crystal	symmetry	case	theory	remark	result
hexagonal gallium(III) nitride	-	complex formed by scandium on the gallium site and scandium on the gallium site, charge 0, atom: Sc with 4 N at 2.05 to 2.07 Å, part of the defect	r2SCAN ΔSCF	such values missed their lab check, which had only other elements	Sc 2p BE shift referenced to the scandium-on-gallium defect with charge 0 -0.04 eV; initial-state contribution to the Sc 2p core-level shift relative to substitutional Sc on the Ga site in charge state 0 -0.03 eV; final-state relaxation contribution to the Sc 2p BE shift (reference: Sc on the Ga sublattice at charge 0) -0.01 eV
cubic scandium(III) oxide	#206	complex formed by fluorine on the oxygen site and fluorine on the oxygen site, charge 0, atom: Sc with 4 O at 2.06 to 2.19 Å and 2 F at 2.06 to 2.66 Å, 2.0 Å from the defect	r2SCAN ΔSCF	such values missed their lab check, which had only other elements	Sc 2p XPS chemical shift vs. the equivalent site in the defect-free crystal -1.12 eV; Sc 2p XPS chemical shift vs. the mean of all scandium sites in the defect-free crystal -1.14 eV; Sc 2p BE shift due to initial-state effects, relative to the same lattice site in the pristine bulk -0.09 eV; final-state contribution to the Sc 2p core-level shift relative to the same site in the perfect crystal -1.03 eV
4H-silicon carbide	-	complex formed by scandium on the silicon site and a silicon-on-carbon antisite, 4H polytype, charge +1, on the Si site with 4 C at 1.88 to 1.89 Å and the C site with 4 Si at 1.88 to 1.90 Å, atom: Sc with 3 C at 2.13 to 2.17 Å and 1 Si at 2.58 Å, part of the defect	r2SCAN ΔSCF	such values missed their lab check, which had only other elements	Sc 2p BE shift referenced to the scandium-on-silicon defect with charge -1 1.58 eV; initial-state contribution to the Sc 2p core-level shift relative to substitutional Sc on the Si site in charge state -1 1.81 eV; final-state relaxation contribution to the Sc 2p BE shift (reference: Sc on the Si sublattice at charge -1) -0.23 eV